DFT results

## gas-phase dissociative ionization e⁻ + WF6(NMe3) → WF5(NMe3) + F⁺ + 2 e⁻
B2GP-PLYP-D3(BJ)//ωB97X-D3(BJ) results
remark: not checked against measurements
0 K thermochemical limit for the reaction: 21.11 eV

## gas-phase dissociative ionization e⁻ + SnCl2(OMe2) → SnCl2⁺ + Me2O + 2 e⁻
ωB97M-V//ωB97X-D3(BJ) results
remark: not checked against measurements
0 K thermochemical limit for the reaction: 10.70 eV